Computed values

Compound  Space group  System  Theory  Remark  Result
SrCrF4  I4/mcm  oxygen replacing fluorine (O_F), 1 in 16  PBEsol+DMFT  -  max. long-lived d moment (PM state) 3.928 μB; max. d-shell μ_inst 3.965 μB
Ag2CuTiS4  I-42m  vanadium replacing titanium, 1 in 4  HSE06  -  density of states N(E) averaged over approximately EF ± 0.4 eV 0.386 states/eV per atom
YSc2AlN4  C2/m  neutral Y-on-Al antisite, 32-atom cell, from the pure elements  r2SCAN  -  formation energy -1.4 eV
(110) ScAuAg surface  I4mm  9.9 Å film  TM  doubtful: it includes the strain energy of another functional's geometry  surface energy per unit area 1.4 J/m^2